Simulation summary

| Formula | Space group | Case | Theory | Remark | Result |
|---|---|---|---|---|---|
| the gas-phase dissociative electron attachment e⁻ + BHBr → BBr + H⁻ | - | - | CCSD(T)//ωB97X-D3(BJ) | not checked against measurements | thermochemical threshold energy at 0 K 1.94 eV |
| rock-salt columbium carbide | Fm-3m | (110) top surface, current in that plane and perpendicular to [1-10], single crystal with fully diffuse surfaces | r2SCAN + a Boltzmann size-effect model | not checked against measurements; its bulk resistivity comes from a calculation that missed its lab check | square-wire resistivity at 295 K (5 nm wide) 33.1 μΩ cm; square-wire resistivity at 295 K (10 nm wide) 28.9 μΩ cm; square-wire resistivity at 295 K (20 nm wide) 26.7 μΩ cm |
| alpha-Al2O3 | R-3c | F migration by the vacancy mechanism, path: the lowest for long-range travel, on O's site, paired with a vacancy of O, charge +1 | r²SCAN | a rival form or path lies close; a doubtful electronic state; not checked against measurements | migration barrier at a hydrostatic volume change of -1.5% 4.614 eV; migration barrier at a hydrostatic volume change of +1.5% 4.474 eV; migration barrier at -2% biaxial strain in the (001) plane 4.850 eV; migration barrier at +2% biaxial strain in the (001) plane 4.160 eV; migration barrier at -1% strain under uniaxial stress along [100] in the most favourable orientation 4.593 eV; migration barrier at +1% strain under uniaxial stress along [100] in the most favourable orientation 4.476 eV |
| indium gallium oxide (amorphous, 3 In per 1 Ga) | - | O vacancy (charge +1; the missing O was bonded to 3 In and 1 Ga; nearest metals Ga at 1.8 Å, In at 2.3 Å, In at 2.4 Å, In at 3.2 Å and In at 3.7 Å) | HSE06 on r2SCAN geometries | not checked against measurements; a learned potential made the glass; it may ionize in a larger cell; this form is never the stable one in HSE06 | standard deviation of the whole ESR pattern from In, Ga and H hyperfine splittings 74.5 mT; standard deviation of the whole ESR pattern from In, Ga and H hyperfine splittings (without the nucleus that adds most) 45.4 mT; participation ratio of the spin (as a share of a cell of about 180 atoms) 0.048 |
| pristine W(110) | - | Mo(CO)6 adsorbed on a full inhibitor layer of benzenethiol (bound by PhSH → C6H5* + S* + ½ H2; 2.0 per nm²), 1.48 nm² cell, gas at 10 Pa | transition-state theory on rev-vdW-DF2//r2SCAN+rVV10 | not checked against measurements; with estimated vibrations | log10 of the equilibrium fractional coverage by the intact molecule, ignoring reactions (250 °C) -10.9 |
| Nb on B's site in free-standing monolayer h-BN | - | - | r2SCAN+rVV10 | depends on the cell's size; a lower bound, as the guest's own compounds aren't counted; not checked against measurements | formation energy when neutral (B-rich, with Nb from bcc Nb) 6.05 eV; formation energy when neutral (N-rich, with Nb from bcc Nb) 3.36 eV |
| Al7BN8 | Cm | substitutional C impurity at the N site, an ordered alloy, on the 2a site with 1 B + 3 Al neighbours at a mean 1.83 Å | HSE | the host's gap may be too narrow; not checked against measurements | transition level above valence band (+3/+2) 0.69 eV; transition level below conduction band (+3/+2) 4.37 eV; transition level above valence band (+2/+1) 1.16 eV; transition level below conduction band (+2/+1) 3.89 eV |
| the reaction AlH3* → AlH2* + H* on Mo(110) | - | - | RPBE//rev-vdW-DF2 | - | activation barrier from the adsorbed reactant 0.42 eV; energy of the transition state relative to the gas-phase reactant -2.29 eV |
| the gas-phase dissociation Zr(MeCp)Me → ZrMe + MeCp | - | - | r2SCAN-D4//ωB97X-D3(BJ) | not checked against measurements; a ground state's spin is unsure | bond dissociation energy at 0 K 4.40 eV |
| a free-standing (011) film of 16 cation layers cut from monoclinic (P21/c) ZrO2 | - | bare | r2SCAN+rVV10 | the same calculation in HSE06 missed its lab check; the k-mesh can miss a band edge | ionisation energy (from the bulk band edge, mean of both faces) 6.28 eV |
| pristine Ru(0001) | - | reaction Ru(cymene)(chd) → C16H21Ru* + H* (by C-H scission; Ru(cymene)(chd) = (1,3-cyclohexadiene)(p-cymene)ruthenium) at a full inhibitor layer of butanethiol (bound by BuSH → C4H9S* + ½ H2; 5.7 per nm²), 1.57 nm² cell, gas at 10 Pa | transition-state theory on optB88-vdW//r2SCAN+rVV10 | not checked against measurements; from a constrained structure, not a true saddle; with estimated vibrations | Arrhenius activation energy of the reaction from the adsorbed state (250 °C) 6.80 eV; log10 of the rate constant of the reaction from the adsorbed state in s⁻¹ (250 °C) -53.2; log10 of the reaction probability per collision (250 °C) -64.7 |
| rutile germanium(IV) oxide | - | substitutional Sn impurity at the Ge site, neutral, 1e20 defects/cm³, averaged over directions | r2SCAN + T-matrix and Boltzmann transport | this method missed its lab check | lattice thermal conductivity at 300 K (free paths limited by boundaries to 20 nm) 14.0 W/(m K); lattice thermal conductivity at 300 K (free paths limited by boundaries to 100 nm) 24.5 W/(m K); lattice thermal conductivity at 300 K (free paths limited by boundaries to 1000 nm) 37.3 W/(m K) |
| InGaZnO4 (indium gallium zinc oxide) | P2/m | oxygen–zinc divacancy, Ga and Zn ordered in rows, charge +1, spin 1/2, on the O site with 2 Ga and 2 Zn at a mean 1.99 Å, about C1 symmetry | HSE | - | net spin on all the Ga atoms 0.00 electrons; net spin on all the In atoms -0.02 electrons; net spin on all the O atoms 1.02 electrons; net spin on all the Zn atoms 0.00 electrons |
| the gas-phase reaction IrF5 + H2 → IrHF4 + HF | - | - | transition-state theory on ωB97M(2)//PBE0-D3(BJ) | not checked against measurements; oxidative addition wasn't searched | log10 of the rate per molecule in s⁻¹ under 100 Pa of the co-reactant (200 °C) 2.8; log10 of the rate per molecule in s⁻¹ under 100 Pa of the co-reactant (300 °C) 2.9; log10 of the rate per molecule in s⁻¹ under 100 Pa of the co-reactant (400 °C) 3.0 |
| H-covered Ge(111) | - | reaction SiH2Cl2(g) + H* → SiHCl2* + H2(g) (exchange with a surface group; the two bonds swap partners) at a surface Ge atom, 1.25 nm² cell | ωB97M-V//r2SCAN+rVV10 | not checked against measurements | activation barrier (from the adsorbed state) 2.58 eV; transition-state energy (relative to the separated reactants) 2.30 eV; reverse barrier (from the adsorbed products) 2.72 eV; overall barrier (largest rise from any state to a later one, desorption included) 2.58 eV |
| a-SiO2 surface at a coverage of 4.1 OH/nm² | - | band of the O-H stretch of OH bonded to Si (one mode per cell) at the reacting site after the step O-H* + O-MoCl4* → (O)2MoCl3* + HCl (earlier: MoCl5 binds at O-H and loses Cl as HCl), 1.5 nm² cell | GGA-PBEsol | such values missed their lab check in r2SCAN+rVV10; one small patch, and a learned potential made the glass; the product may have lower forms | harmonic wavenumber 3742 cm-1 |